Q: What does r2SCAN+rVV10 give for an isolated slab with 6 metal-atom layers built from bulk antipolar Pbca HfO2 in the (100) orientation (indexed on a 10.0 × 5.2 × 5.0 Å cell, with 2 HCl taken up on each face per 26 Å² cell) (remark: not checked against measurements)?
A: The eff. coordination no., cation layer 1 from the surface, avg. of both faces is 6.7, the eff. coordination no., cation layer 2 from the surface, avg. of both faces is 6.9 and the eff. coordination no., cation layer 3 from the surface, avg. of both faces is 6.9.